Simulation summary

[scalar-relativistic r²SCAN] free pair of neutral lithium and germanium atoms, lowest state found, E_int/V_nn, with V_nn the nuclear repulsion energy (remark: not checked against measurements): interatomic screening function at 0.7 Å separation = 0.0399, interatomic screening function at 0.8 Å separation = 0.0281, interatomic screening function at 0.9 Å separation = 0.0202, interatomic screening function at 1 Å separation = 0.0150, interatomic screening function at 1.1 Å separation = 0.0113, interatomic screening function at 1.2 Å separation = 0.00857
[scalar-relativistic r²SCAN] free pair of neutral neon and ruthenium atoms, lowest state found, E_int/V_nn, with V_nn the nuclear repulsion energy (remark: not checked against measurements): interatomic screening function at 0.2 Å separation = 0.261, interatomic screening function at 0.25 Å separation = 0.202, interatomic screening function at 0.3 Å separation = 0.158, interatomic screening function at 0.35 Å separation = 0.126, interatomic screening function at 0.4 Å separation = 0.103, interatomic screening function at 0.45 Å separation = 0.0848
[scalar-relativistic r²SCAN] free pair of neutral yttrium and tellurium atoms, lowest state found, E_int/V_nn, with V_nn the nuclear repulsion energy (remark: not checked against measurements): interatomic screening function at 0.35 Å separation = 0.0967, interatomic screening function at 0.4 Å separation = 0.0759, interatomic screening function at 0.45 Å separation = 0.0609, interatomic screening function at 0.5 Å separation = 0.0500, interatomic screening function at 0.6 Å separation = 0.0349, interatomic screening function at 0.7 Å separation = 0.0242
[scalar-relativistic r²SCAN] free pair of neutral argon and iron atoms, lowest state found, E_int/V_nn, with V_nn the nuclear repulsion energy (remark: not checked against measurements): interatomic screening function at 1.8 Å separation = 0.000702, interatomic screening function at 2 Å separation = 0.000345, interatomic screening function at 2.2 Å separation = 0.000179, interatomic screening function at 2.4 Å separation = 0.000100, interatomic screening function at 2.6 Å separation = 5.97e-05, interatomic screening function at 2.8 Å separation = 3.63e-05
[scalar-relativistic r²SCAN] free pair of neutral zirconium and gold atoms, lowest state found, E_int/V_nn, with V_nn the nuclear repulsion energy (remark: not checked against measurements): interatomic screening function at 0.8 Å separation = 0.0120, interatomic screening function at 0.9 Å separation = 0.00814, interatomic screening function at 1 Å separation = 0.00555
[scalar-relativistic r²SCAN] free pair of neutral iron and germanium atoms, lowest state found, E_int/V_nn, with V_nn the nuclear repulsion energy (remark: not checked against measurements): interatomic screening function at 0.25 Å separation = 0.182, interatomic screening function at 0.3 Å separation = 0.142, interatomic screening function at 0.35 Å separation = 0.114, interatomic screening function at 0.4 Å separation = 0.0883, interatomic screening function at 0.45 Å separation = 0.0685, interatomic screening function at 0.5 Å separation = 0.0541
[scalar-relativistic r²SCAN] free pair of neutral chromium and manganese atoms, lowest state found, E_int/V_nn, with V_nn the nuclear repulsion energy (remark: not checked against measurements): interatomic screening function at 1.1 Å separation = 0.00349, interatomic screening function at 1.2 Å separation = 0.00199, interatomic screening function at 1.3 Å separation = 0.00108, interatomic screening function at 1.4 Å separation = 0.000592, interatomic screening function at 1.5 Å separation = 0.000354, interatomic screening function at 1.6 Å separation = 0.000248
[scalar-relativistic r²SCAN] an isolated pair of neutral Na and Tl atoms, lowest electronic state found, the interaction energy over the bare nuclei's repulsion (remark: not checked against measurements; lacks spin-orbit coupling, which matters here): interatomic screening function at 0.9 Å separation = 0.0127, interatomic screening function at 1 Å separation = 0.00921, interatomic screening function at 1.1 Å separation = 0.00656, interatomic screening function at 1.2 Å separation = 0.00467, interatomic screening function at 1.3 Å separation = 0.00335, interatomic screening function at 1.4 Å separation = 0.00243
[scalar-relativistic r²SCAN] free pair of neutral palladium and indium atoms, lowest state found, E_int/V_nn, with V_nn the nuclear repulsion energy (remark: not checked against measurements): interatomic screening function at 1.4 Å separation = 0.00188, interatomic screening function at 1.5 Å separation = 0.00124, interatomic screening function at 1.6 Å separation = 0.000792, interatomic screening function at 1.8 Å separation = 0.000247, interatomic screening function at 2 Å separation = -1.88e-05, interatomic screening function at 2.2 Å separation = -0.000141
[scalar-relativistic r²SCAN] an isolated pair of neutral Ge and Br atoms, lowest electronic state found, the interaction energy over the bare nuclei's repulsion (remark: not checked against measurements): interatomic screening function at 1.2 Å separation = 0.00390, interatomic screening function at 1.3 Å separation = 0.00270, interatomic screening function at 1.4 Å separation = 0.00180, interatomic screening function at 1.5 Å separation = 0.00112, interatomic screening function at 1.6 Å separation = 0.000623, interatomic screening function at 1.8 Å separation = -1.53e-05
[scalar-relativistic r²SCAN] an isolated pair of neutral Zn and Cs atoms, lowest electronic state found, the interaction energy over the bare nuclei's repulsion (remark: not checked against measurements): interatomic screening function at 2.2 Å separation = 0.000279, interatomic screening function at 2.4 Å separation = 0.000180, interatomic screening function at 2.6 Å separation = 0.000117, interatomic screening function at 2.8 Å separation = 7.96e-05, interatomic screening function at 3 Å separation = 5.12e-05, interatomic screening function at 3.25 Å separation = 1.74e-05
[scalar-relativistic r²SCAN] free pair of neutral sodium and strontium atoms, lowest state found, E_int/V_nn, with V_nn the nuclear repulsion energy (remark: not checked against measurements): interatomic screening function at 0.5 Å separation = 0.0732, interatomic screening function at 0.6 Å separation = 0.0509, interatomic screening function at 0.7 Å separation = 0.0348, interatomic screening function at 0.8 Å separation = 0.0246, interatomic screening function at 0.9 Å separation = 0.0181, interatomic screening function at 1 Å separation = 0.0138
[scalar-relativistic r²SCAN] free pair of neutral titanium and xenon atoms, lowest state found, E_int/V_nn, with V_nn the nuclear repulsion energy (remark: not checked against measurements): interatomic screening function at 0.25 Å separation = 0.174, interatomic screening function at 0.3 Å separation = 0.134, interatomic screening function at 0.35 Å separation = 0.106, interatomic screening function at 0.4 Å separation = 0.0852, interatomic screening function at 0.45 Å separation = 0.0698, interatomic screening function at 0.5 Å separation = 0.0573
[scalar-relativistic r²SCAN] an isolated pair of neutral Al and P atoms, lowest electronic state found, the interaction energy over the bare nuclei's repulsion (remark: not checked against measurements): interatomic screening function at 1.5 Å separation = 0.00293, interatomic screening function at 1.6 Å separation = 0.00145, interatomic screening function at 1.8 Å separation = -0.000372, interatomic screening function at 2 Å separation = -0.00148
[scalar-relativistic r²SCAN] an isolated pair of neutral He and Te atoms, lowest electronic state found, the interaction energy over the bare nuclei's repulsion (remark: not checked against measurements): interatomic screening function at 0.1 Å separation = 0.465, interatomic screening function at 0.125 Å separation = 0.402, interatomic screening function at 0.15 Å separation = 0.352, interatomic screening function at 0.2 Å separation = 0.280, interatomic screening function at 0.25 Å separation = 0.226, interatomic screening function at 0.3 Å separation = 0.181
[scalar-relativistic r²SCAN] free pair of neutral cobalt and gold atoms, lowest state found, E_int/V_nn, with V_nn the nuclear repulsion energy (remark: not checked against measurements): interatomic screening function at 0.8 Å separation = 0.0113, interatomic screening function at 0.9 Å separation = 0.00763